bare Cu(111), reaction AlMe2* → AlMe* + Me* (further dissociation; following AlMe3 → AlMe2* + Me*; the grafted Al is bonded to three Cu of the surface), 0.88 nm² cell | r2SCAN+rVV10 | Al-C distance at the transition state (a bond that the reaction breaks): 2.73 Å | lower bound on the transition state's imaginary frequency: 135 cm-1